{"compound": "HfTi2NbN4", "space_group": "P4mm", "system": "B substituting for N (next to 1 Hf, 4 Nb and 1 Ti), 1 in 16", "method": "r2SCAN", "lattice constant a [Å]": 3.106, "lattice constant c [Å]": 8.749, "mean distance from the doped site to its 6 nearest neighbours [Å]": 2.161, "change in volume per atom [%]": 1.134}
{"compound": "TiAlV2C4 (titanium aluminum vanadium carbide)", "space_group": "C2/m, No. 12", "system": "(0 1 0) face, 7.4 Å slab", "method": "HSEsol", "density of states within about 0.2 eV of the Fermi level [states/eV per atom]": 0.245}
{"compound": "LaBiO3 (lanthanum bismuth oxide)", "space_group": "Pnma, No. 62", "system": "(1 0 0) face, 6.5 Å slab", "method": "r2SCAN", "surface energy [J/m2]": 0.74}
{"compound": "NiV2S4", "space_group": "C2/m", "system": "(001) surface, 5.2 Å film", "method": "PBEsol", "mean distance to the nearest neighbour [Å]": 2.148, "distance between the film's outermost nuclei [Å]": 4.620, "shortest distance between two atoms [Å]": 2.084}
{"compound": "ZrTaSn2Se8", "space_group": "P2/m", "system": "sheet, 2 layers", "method": "rMS-RPBEl", "remark": "doubtful: the cells may differ in a second way, such as a distortion that only some of them made, so their differences needn't come from the stated change", "density of states within about 0.2 eV of the Fermi level [states/eV per atom]": 0.154}
{"compound": "MgPt4PdSb (magnesium platinum palladium antimonide)", "space_group": "P4/mmm, No. 123", "system": "neutral palladium on the antimony site (Pd_Sb), vs. pure elements, 28 atoms/cell", "method": "PET-OMAD-S (machine-learned potential)", "defect formation energy [eV]": 2.20}
{"compound": "Cu1 O1 S1 Sc1(1 0 1) surface", "space_group": "P4/nmm, No. 129", "system": "16.5 Å slab", "method": "r2SCAN", "ionization energy [eV]": 4.50}
{"compound": "W3Si5C8", "space_group": "Pm", "system": "neutral W vacancy (site 1 of 3), 64-atom cell, from the pure elements", "method": "PBEsol", "defect formation energy [eV]": 2.46}
{"compound": "ZrVI6 (zirconium vanadium iodide)", "space_group": "P-31m, No. 162", "system": "substitutional selenium impurity at the iodine site (Se_I), 1 in every 18 substituted", "method": "rVV10", "remark": "not the ground state", "computed gap between filled and empty levels [eV]": 0.106}
{"compound": "YClBr2", "space_group": "C2/m", "system": "sheet, 3 layers", "method": "optPBE-vdW", "electron affinity [eV]": 3.68}
{"compound": "In4Ga2AlP7 (indium gallium aluminum phosphide)", "space_group": "Cm, No. 8", "system": "neutral gallium vacancy defect (Vac_Ga) (site 1 of 2), vs. pure elements, 42 atoms/cell", "method": "HSE06", "remark": "doubtful: it includes the strain energy of another functional's geometry", "defect formation energy [eV]": 5.74}
{"compound": "MgHg2Zn2Se5", "space_group": "I-4m2", "system": "In substituting for Zn, 1 in 10", "method": "r2SCAN", "computed widest gap near the Fermi level [eV]": 0.761, "computed gap between filled and empty levels [eV]": 0.000}
{"compound": "LiFeAs2O7", "space_group": "C2", "method": "PBEsol+DMFT", "largest lasting moment of a d shell in the paramagnet [μB]": 4.692, "largest instantaneous moment of a d shell [μB]": 4.720}
{"compound": "Sr3NiIrO6 (strontium nickel iridium oxide)", "space_group": "R-3c, No. 167", "system": "substitutional indium impurity at the nickel site (In_Ni), 1 in every 4 substituted", "method": "r2SCAN", "largest spin moment on one atom [μB]": 1.651}
{"compound": "SrLaRu2Si2", "space_group": "P4mm", "method": "LDA", "density of states within about 0.4 eV of the Fermi level [states/eV per atom]": 0.641}
{"compound": "La2LuScO6 (lanthanum lutetium scandium oxide)", "space_group": "P-6m2, No. 187", "system": "(11-20) face, 7.5 Å slab", "method": "HSE06", "ionization energy [eV]": 5.43}
{"compound": "Ge1 Ni3 Pd3 Si2", "space_group": "P31m, No. 157", "method": "WC", "density of states within about 0.4 eV of the Fermi level [states/eV per atom]": 0.281}
{"compound": "Mn-Au compound MnAu3", "space_group": "P63/mmc, No. 194", "system": "(0001) face, 7.0 Å slab", "method": "PBEsol+SOC", "remark": "not the ground state", "work function [eV]": 4.97}
{"compound": "Fe-Rh-Pt compound FeRh6Pt", "space_group": "P4/mmm, No. 123", "system": "substitutional osmium impurity at the iron site (Os_Fe), 1 in every 4 substituted", "method": "PBEsol", "lattice constant a [Å]": 5.356, "lattice constant c [Å]": 3.776, "mean distance from the doped site to its 12 nearest neighbours [Å]": 2.657, "change in volume per atom [%]": 0.498}
{"compound": "Pb3SSe2", "space_group": "P21/m", "method": "HSE06", "computed band gap [eV]": 0.83}
{"compound": "Hf-Co-Cu-Au compound Hf3Co2Cu2Au", "space_group": "Ama2, No. 40", "method": "r2SCAN+rVV10", "remark": "doubtful: it includes the strain energy of another functional's geometry", "energy of mixing from Hf3Co2Au3 and Hf3Co2Cu3 in the P-62m structure [meV/atom]": -11.77}
{"compound": "CsCl-type GdCu(1 1 0) surface", "system": "7.3 Å slab", "method": "PBEsol", "net moment [μB/atom]": 3.61}
{"compound": "Sc-Ag-Zn compound Sc5Ag4Zn", "space_group": "P4/mmm, No. 123", "system": "(1 1 0) face, 9.5 Å slab", "method": "HISS", "density of states within about 0.2 eV of the Fermi level [states/eV per atom]": 0.692}
{"compound": "KHfO3 (potassium hafnium oxide)", "space_group": "C2/c, No. 15", "system": "(1 1 0) face, 7.7 Å slab", "method": "rMS-RPBEl", "ionization energy [eV]": 3.96}